Computed values

Compound  Case  Method  Remark  Result
amorphous SiOₓ with x = 1.75 (modelled as Si40O70)  one triplet O2 molecule, at one cell's bottleneck, in a ring of 7 Si and 7 O atoms, centred 1.9 Å from the nearest atom of the undisturbed glass, closest contact O to O 2.48 Å  transition-state theory on r2SCAN+rVV10  not checked against measurements; the glass is a bond-switching model; the search can miss sites where the gas takes an electron or reacts; may hold only below about 10^5 Pa; uncertain by an order of magnitude or more; a real film may be far more permeable  log10 of the permeability in mol/(m s Pa) (that cell's, dilute gas, 25 °C) -30.4
amorphous GeSe2  one CO molecule, at one cell's bottleneck, centred 2.44 Å from the nearest atom of the undisturbed glass, closest contact C to Se 2.56 Å  transition-state theory on r2SCAN+rVV10  not checked against measurements; a learned potential made the glass; a lower path may be missing; uncertain by an order of magnitude or more; a real film may be far more permeable  log10 of the permeability in mol/(m s Pa) (that cell's, dilute gas, 25 °C) -29.8; log10 of the permeability in mol/(m s Pa) (that cell's, dilute gas, 200 °C) -24.5; log10 of the permeability in mol/(m s Pa) (that cell's, dilute gas, 400 °C) -21.8
non-crystalline SiOₓ of composition x = 1.5 (Si44O66 cell)  one He atom  transition-state theory on rev-vdW-DF2 on r2SCAN+rVV10 geometries  not checked against measurements; the glass is a bond-switching model; uncertain by an order of magnitude or more; a real film may be far more permeable  log10 of the permeability in mol/(m s Pa) (dilute gas, 25 °C, median over 5 cells) -17.0; log10 of the permeability in mol/(m s Pa) (dilute gas, 200 °C, median over 5 cells) -15.6; log10 of the permeability in mol/(m s Pa) (dilute gas, 400 °C, median over 5 cells) -14.8; log10 of the permeability in mol/(m s Pa) (dilute gas, 900 °C, median over 5 cells) -14.0
MgAl2O4 in the amorphous state  one triplet O2 molecule  transition-state theory on rev-vdW-DF2 on r2SCAN+rVV10 geometries  not checked against measurements; a learned potential made the glass; the search can miss sites where the gas takes an electron or reacts; for the intact gas, which may also react with the glass; uncertain by an order of magnitude or more; a real film may be far more permeable; in some cells the gas is partly an ion, which semilocal DFT favours, or some of the gas's spin passes to the glass, or one of the path's saddles is unconfirmed, so the barrier may be too low, or a lower path may be missing, or what the saddle joins is unconfirmed, or another electronic state may be lower, or the top is approximate, as no saddle converged, or the gas reacts beyond the saddle, or the barrier is only a lower bound for its path  log10 of the permeability in mol/(m s Pa) (dilute gas, 25 °C, median over 5 cells) -71.6; log10 of the permeability in mol/(m s Pa) (dilute gas, 200 °C, median over 5 cells) -50.9; log10 of the permeability in mol/(m s Pa) (dilute gas, 400 °C, median over 5 cells) -40.4
Y2Si2O7 in the amorphous state  one triplet O2 molecule, at one cell's bottleneck, in a ring of 2 Y, 4 Si and 6 O atoms, centred 1.34 Å from the nearest atom of the undisturbed glass, closest contact O to O 2.39 Å  transition-state theory on r2SCAN+rVV10  not checked against measurements; a learned potential made the glass; bonds of the glass change; the search can miss sites where the gas takes an electron or reacts; a lower path may be missing; uncertain by an order of magnitude or more; a real film may be far more permeable  log10 of the permeability in mol/(m s Pa) (that cell's, dilute gas, 25 °C) -56.1; log10 of the permeability in mol/(m s Pa) (that cell's, dilute gas, 200 °C) -41.1; log10 of the permeability in mol/(m s Pa) (that cell's, dilute gas, 400 °C) -33.4; log10 of the permeability in mol/(m s Pa) (that cell's, dilute gas, 900 °C) -25.6
SiO2 (amorphous, Si:OH = 6:1, model formula Si36O75H6)  one Cl2 molecule  transition-state theory on PBE0-D3(BJ) on r2SCAN+rVV10 geometries  not checked against measurements; the glass is a bond-switching model; may hold only below about 10^3 Pa; uncertain by an order of magnitude or more; a real film may be far more permeable; in some cells a lower path may be missing, or counted from a lower form of the glass  log10 of the permeability in mol/(m s Pa) (dilute gas, 25 °C, median over 5 cells) -39.4
As2Se3 in the amorphous state  one NH3 molecule, single-cell bottleneck, center-to-nearest-atom distance 2.41 Å in the pristine glass, closest approach 2.35 Å between H and Se  transition-state theory on r2SCAN+rVV10  not checked against measurements; a learned potential made the glass; a lower path may be missing; uncertain by an order of magnitude or more; a real film may be far more permeable  log10 of the permeability in mol/(m s Pa) (that cell's, dilute gas, 200 °C) -20.1; log10 of the permeability in mol/(m s Pa) (that cell's, dilute gas, 400 °C) -18.7
amorphous TiSi2O6  one Cl2 molecule, at one cell's bottleneck, in a ring of 4 Ti, 5 Si and 9 O atoms, centred 2.2 Å from the nearest atom of the undisturbed glass, closest contact Cl to O 2.61 Å  transition-state theory on r2SCAN+rVV10  not checked against measurements; a learned potential made the glass; bonds of the glass change; may hold only below about 10^3 Pa; for the intact gas, which may also react with the glass; counted from a lower form of the glass; a lower path may be missing; uncertain by an order of magnitude or more; a real film may be far more permeable  log10 of the permeability in mol/(m s Pa) (that cell's, dilute gas, 25 °C) -52.7
a-SiO2 (normal density, bond-switching model)  one HF molecule  transition-state theory on rev-vdW-DF2 on r2SCAN+rVV10 geometries  not checked against measurements; the glass is a bond-switching model; may hold only below about 10^3 Pa; uncertain by an order of magnitude or more; a real film may be far more permeable  log10 of the permeability in mol/(m s Pa) (dilute gas, 25 °C, median over 5 cells) -16.9
amorphous HfAl2O5  one Ne atom  transition-state theory on r2SCAN+rVV10  not checked against measurements; a learned potential made the glass; uncertain by an order of magnitude or more; a real film may be far more permeable; in some cells the top is approximate, as no saddle converged, or what the saddle joins is unconfirmed, or the barrier is only a lower bound for its path  log10 of the permeability in mol/(m s Pa) (dilute gas, 25 °C, median over 5 cells) -62.3; log10 of the permeability in mol/(m s Pa) (dilute gas, 200 °C, median over 5 cells) -44.5; log10 of the permeability in mol/(m s Pa) (dilute gas, 400 °C, median over 5 cells) -35.5